DFT-r2SCAN gives Ca₅Ti₃F₁₆ (space group R3̄m) (remark: the magnetic order is undecided) a largest local moment of 1.47 μ_B and a spontaneous magnetization of 0.23 T.

DFT-r2SCAN gives W3Mn3B4 (space group Amm2) a largest local moment of 2.48 μ_B, a spontaneous magnetization of 0.00 T, a Fermi-level spin polarization magnitude of 0.0 % and a lowest energy among non-FM spin configurations, referenced to FM of -13 meV per magnetic atom.